Calculated properties

| Formula | System | Functional | Remark | net W deposition per ALD cycle at 400 °C [atoms/nm²] |
|---|---|---|---|---|
| thermal ALD of W on W(110) from WBr5, then H2O | doses: 10 Pa for 2 s then 100 Pa for 10 s, with 5 s purges | a mean-field microkinetic model on RPBE//rev-vdW-DF2 (worse than guessing on published processes) | this model missed its lab check; saturation is unsure, as dense layers rebuild the surface; no growth of W, with solid W17O47 favoured; that may be false, as this functional puts deposition too far uphill | 0.00 |